At the HSE06 hybrid DFT level, Ga7P2As3Sb2 [R3m] shows a theoretical lowest direct band-gap energy E_dir of 0.323 eV.

According to HISS, Hg4PbSe4Te [I-4m2] has a theoretical bandgap of 0.77 eV.

At the HSE12 level, Zn3PbSe3Te [R3m] shows a theoretical bandgap of 0.79 eV.

At the r2SCAN meta-GGA level, ordered Mg0.75Zn0.25S [R-3m] shows a theoretical lowest direct band-gap energy E_dir of 2.674 eV.